Simulation summary

HSE06 on r²SCAN+rVV10 geometries gives Hf0.5Zr0.5O2 + 6.25 at.% Ti (cation basis), orthorhombic Pbca, antipolar (clamped to the polar phase's (111) plane at 0% biaxial strain, in its own lowest orientation, one quasi-random Hf15Zr15Ti2O64 cell) (remark: not checked against measurements) an energy relative to the polar orthorhombic Pca2_1 film of -5.5 meV per formula unit.

ωB97M-V/SMD//B3LYP-D4 gives the second transition state in the aqueous cleavage of the Si-O bond of Si(OH)3-OB(OH)2 (a cluster model of borosilicate glass) by water (3 further explicit waters, in pure water, associative path; at this point: 2 H transfers) a Si-O WBO (bond to leaving group) of 0.53, an IAO charge on the central Si atom of 1.88 e and an IAO charge on the leaving O of -0.89 e.

PBE0-D3(BJ)//ωB97X-D3(BJ) gives the gas-phase dissociative ionization e⁻ + 1-C4F8 → CF2CFCF2⁺ + CF3 + 2 e⁻ (parent molecule: octafluoro-1-butene) a thermochemical threshold at 0 K of 11.20 eV.

hybrid DFT (HSE06) gives the carbon interstitial (C_i) in the vicinity of the SiO2–4H-SiC(11-20) interface (4.7 Å into the amorphous SiO2 from interface 1, bonded to 2 O + 1 Si at charge +2, bonded to 1 O + 2 Si at charge -2) (remark: one site in one model) a net spin moment, q = -2 of 0.00 Bohr magnetons, a shortest bond length of the C atom, to O, charge state -2 of 1.464 Å and an IAO charge on the carbon atom (q = -2) of -0.88 e.

LDA on PBEsol geometries predicts that structurally amorphous Co65Al35 (melt-quenched, begun with parallel moments) (remark: one sample is partly crystalline; a learned potential made the glass) has a D(EF) of 1.2 states/(eV atom).

transition-state theory on r²SCAN+rVV10 gives the reaction [C2H3O2]* + Hf(MeCp)2Me2 → Me* + [C2H3O2]Hf(MeCp)2Me (Hf(MeCp)2Me2 = dimethylbis(methylcyclopentadienyl)hafnium) at a full inhibitor layer of acetic acid (bound by AcOH + OH* → C2H3O2* + H2O; 3.4 per nm²) on amorphous SiO2 film surface with an areal OH density of 4.1/nm² (1.45 nm² cell, gas at 10 Pa) (remark: not checked against measurements; an unconfirmed saddle; one patch of a glass that a learned potential made; the slab has a lower form; with estimated vibrations) an Arrhenius activation energy Ea with the adsorbed state as initial state, T = 250 °C of 1.47 eV, a log10(ν / s⁻¹) of the reaction out of the adsorbed state at 250 °C of 12.3, a lg(k/s⁻¹) for the reaction starting from the adsorbed state, 250 °C of -1.8, a log10 of the reverse rate constant in s⁻¹ at 250 °C of -6.4 and a log10 of the reactive sticking coefficient at 250 °C of -12.9.

r²SCAN+rVV10 gives the reaction SnH4(g) → SnH3* + H* (dissociative adsorption) at neighbouring atoms of two dimers in one row (bare Si and bare Si) on otherwise H-covered Si(001)-2×1 (2.36 nm² cell) a zero-point correction to E_ads before reaction of 0.04 eV and a difference in zero-point energy between the product and the separated reactants (product minus reactants) of 0.07 eV.

harmonic transition-state theory on optB88-vdW//rev-vdW-DF2 gives cleavage of hydrogen from surface-bound CoH(PF3)2, with Co(PF3)2 and H both staying adsorbed, on CoSi2(111) terminated by silicon (remark: the same calculation in rev-vdW-DF2 missed its lab check on barriers) a log10 of the rate constant of the forward reaction in s⁻¹ at 200 °C of 12.1, a log10 of the rate constant of the forward reaction in s⁻¹ at 300 °C of 12.3, a log10 of the rate constant of the forward reaction in s⁻¹ at 400 °C of 12.4 and a log10 kb (s⁻¹ per site, unit coverages) at 300 °C of 9.8.

PBE0-D3(BJ)//ωB97X-D3(BJ) predicts that the reactant complex of the gas-phase abstraction Al(CH3CH(CH3)O)(CH3)2 + CH3 → Al(CH3C(CH3)O)(CH3)2 + CH4 (doublet) (remark: not checked against measurements) has a ΔH_298 with respect to the isolated reactants of -27.4 kJ mol⁻¹.

DFT (r2SCAN) gives a H_i-O_F pair in cubic calcium fluoride (charge 0, C3v symmetry, local vibrational mode: the highest of 2, mainly a stretch of O-H) an anharmonic fundamental wavenumber without mode coupling of 3585 1/cm, an anharmonic first-overtone frequency of 7010 1/cm, an anharmonic fundamental ν01 after H → D isotopic substitution of 2643 1/cm, a hydrogen-to-deuterium ratio of anharmonic vibrational wavenumbers of 1.356 and a relative anharmonic shift from the harmonic wavenumber of -4.2 %.

rev-vdW-DF2//r²SCAN+rVV10 gives tricarbonyl(trimethylenemethane)ruthenium adsorbed on a full inhibitor layer of aniline (bound by aniline → C6H6N* + ½ H2; 2.0 per nm²) on bare Co(0001) (1.47 nm² cell) (remark: not checked against measurements; it binds more strongly between the inhibitors; the inhibitors move aside, over an unknown barrier) an adsorption energy for molecular (undissociated) adsorption, negative if favorable of -0.38 eV.

harmonic transition-state theory on rev-vdW-DF2 gives H2O* dissociation into OH* and H* on the Si-terminated (112) surface of tetragonal MoSi2 with 14.5 preadsorbed O atoms per nm² (1.24 nm² cell) (remark: this method missed its lab check on clean surfaces' barriers; the layer has a lower arrangement that the search missed; the barrier may be too high, as the path starts above the reactants' lowest state; the surface itself rearranges; the layer rearranges into a higher form than its reference, and a lower one may exist; may include a further rebuilding of the surface; any barrier to entering the layer is left out) a log10 γ (reaction probability per gas-phase collision with the surface, no blocking by the layer, 300 °C) of -5.1.

r²SCAN+rVV10 gives the reaction Br(g) → Br(surface) on (010)-oriented NiSi (Pnma axes, b shortest) with 0.9 bromine atoms per square nanometer adsorbed on its previously bare surface (1.13 nm² cell) (remark: not checked against measurements; the starting surface has a lower form) a coverage-averaged reaction energy, 0 → this coverage of -3.41 eV.

r²SCAN with a full core hole predicts that an O atom (neighbours Ga at 1.84 Å (which has 4 O), Ga at 1.85 Å (4 O), Zn at 1.97 Å (4 O)) in amorphous oxide with a metal composition of In:Ga:Zn = 1:3:2 (defect-free, quenched sample 2, 1 eV broadening, energy scale calibrated to ZnO's measured peak) (remark: such values missed their lab check; a learned potential made the glass) has an O K-edge absorption onset at a cross section of 0.25 Mb of 532.85 eV, a spectral centroid Ec of the oxygen K-edge absorption in the range 528 to 548 eV of 538.38 eV, a X-ray absorption peak energy Ep (O K edge, 1st of 2 peaks) of 535.8 eV and a photon energy of O K-edge absorption peak 2 of 2 of 538.2 eV.

r²SCAN-D4//ωB97X-D3(BJ) predicts that the gas-phase dissociation i-C3F7OCH3 → (CF3)2CFOCH2 + H (parent molecule: heptafluoroisopropyl methyl ether) (remark: not checked against measurements) has a bond dissociation energy at 0 K of 4.03 eV.

PBEsol on r²SCAN+rVV10 geometries gives 180° domain wall on (100) in ferroelectric orthorhombic Pca2_1 ZrO2 with N substituted for O at the wall (with the tetragonal pattern kept and the polar layers in register, charge -1, defect at (0.25, 0.75, 0.25) of the non-polar parent's cell, 3-fold O site, one defect per 51 Å² of wall) (remark: not checked against measurements; uncorrected for its images' field, which can attract the wall) a magnitude of the defect energy difference between the two domains of 0.003 eV.